Computed values

We ran PBE on a CaCo2P2(100) slab (space group I4/mmm, No. 139) (7.7 Å thick layer) and found that its DOS within ~0.2 eV of EF is 0.538 states/eV per atom and its largest atomic spin magnetic moment is 0.000 μ_B.
When a neutral vacancy on the Te sublattice (site 1 of 3) in ordered GaTe0.375Se0.375S0.25 (space group P3m1, No. 156) (48 atoms per supercell) is calculated with PBE0@PBE, the calculated widest band gap in the vicinity of the Fermi level is 1.504 eV and the calculated occupied-unoccupied gap is 1.504 eV.
When a (001) slab of open-framework Si (Si24) (slab thickness 12.8 Å, H-passivated) is calculated with PBE, the slab thickness between the outermost non-H nuclei is 10.33 Å and the closest contact distance among atoms other than hydrogen is 2.349 Å.
When ordered Hf0.5Ti0.5VO4 (space group C222, No. 21) is calculated with PBEsol, the DOS within ~0.4 eV of EF is 0.429 states/eV per atom, the spin polarisation near the Fermi level is 89.34 % and the largest atomic spin magnetic moment is 0.769 μ_B.
When a neutral Sc vacancy (site 1 of 3) in Sc5InN6 (space group Cmmm) (24-atom cell, from the pure elements) is calculated with MACE-MPA-0 (machine-learned potential), the E_f is 8.16 eV.
When a sheet of GeTe is calculated with HSE06@PBE, the calculated energy gap is 1.28 eV.
When a Mn-for-Nb substitution (3-fold site) in Ta2Nb2C3 (space group R3m, No. 160) (site fraction 1/8) is calculated with PBEsol, the DOS within ~0.4 eV of EF is 0.393 states/eV per atom, the spin polarisation near the Fermi level is 3.77 %, the total magnetic moment per cell is 2.021 μ_B and the largest atomic spin magnetic moment is 2.068 μ_B.
When Ag6AlIn5O12 (space group P-31m, No. 162) is calculated with MACE-MPA-0 (machine-learned potential), the bulk modulus B is 108 GPa.
We ran WC on the (101) surface of Zr2Fe (space group I4/mcm) (8.3 Å film) and found that its E_vac − EF is 3.20 eV.
We ran PBEsol on Al4AsP3O16 (space group I-4, No. 82) (remark: doubtful: it includes the strain energy of another functional's geometry) and found that its ΔEf is -2.55 eV atom⁻¹.
We ran vdW-DF-C09 on an ordered AlP0.5As0.5(11-20) slab (space group P3m1, No. 156) (9.9 Å thick layer) and found that its VBM depth below vacuum is 5.50 eV.
We ran r2SCAN+D3(BJ) on an As-for-S substitution (site 2 of 4) in ordered Mg0.25Zn0.75S (space group P3m1, No. 156) (6.25% As doping) (remark: doubtful: the moment doesn't fit the electron count, so bands are partly filled on this k-mesh) and found that its total magnetic moment per cell is 0.778 μ_B and its largest atomic spin magnetic moment is 0.223 μ_B.